DFT results

HSE predicts that extra H atom at an interstitial site near the amorphous HfO2/amorphous Al2O3 interface (distance to interface 1 = 5.8 Å, in a-HfO2, CN(O) = 1 at q = +1, CN(Hf) = 3 at q = -1) (remark: one site in one model; a metastable level; the H stays a proton, with its electrons on the stack's own atoms; its depth differs with its charge; this method missed its lab check; includes rebonding) has a vertical charge transition level above the VBM of amorphous HfO2 (charge -1 → 0) of 0.55 eV, a reorganization energy in the final charge state, q = -1 → 0 of 2.89 eV and a mass-weighted displacement ΔQ between charge states 0 and -1 of 10.7 amu^½ Å.